compound & system & theory & remark & initial-state chemical shift of the O 1s binding energy from its mean in the defect-free film [eV] & initial-state O 1s core-level shift (CLS) from the same atom's binding energy in the pristine structure [eV] \\
\hline
a-InGaZnO$_4$ cooled at a rate of 270 × 10¹² K/s & O atom (bonded to 1 In, 1 Ga and 1 Zn; 2.41 Å from the defect) at an O vacancy (charge +2; the missing O was bonded to 1 In, 1 Ga and 1 Zn; nearest metals In at 2.6 Å, Zn at 2.7 Å, Zn at 2.8 Å, Ga at 2.9 Å and In at 3.1 Å) & r²SCAN & not checked against measurements; a learned potential made the glass; includes a lasting rearrangement of the glass; without the cell's charged background, about 0.2 eV higher per unit of positive charge; with the core hole its sign may differ & -0.11 & 0.34 \\